According to r2SCAN (VASP), V on Si's site at the single Shockley stacking fault (3,1) on (0001) in SiC (P63mc) (4H polytype, Zhdanov numbers counted towards the Si face, charge +1) (remark: not checked against measurements; uncertain by about 0.005 eV from the potential step across the fault) has an energy change on moving the guest from a bulk cubic site on its lower-energy side of the polar fault to the site nearest the fault plane (negative if bound) of 0.041 eV and an energy change on moving the guest from a bulk cubic site on its lower-energy side of the polar fault to the lowest-energy site near the fault (negative if bound) of 0.005 eV.
At the RPBE on r2SCAN geometries level, antimony on a ruthenium site at a coherent twin boundary (CTB) on (10-12) in hexagonal Ru (P63/mmc, no. 194) (remark: not checked against measurements; the reference site may not be converged) shows an E_seg at the tighter in-plane site of the fault, negative for binding of -0.261 eV and a segregation energy at the lowest-energy site near the fault (negative = bound) of -0.398 eV.
At the DFT-r2SCAN level, Cu-site P at the (111) ESF in cubic Cu (Fm-3m, no. 225) (remark: not checked against measurements) shows an E_seg at the site nearest the fault plane, negative for binding of -0.132 eV.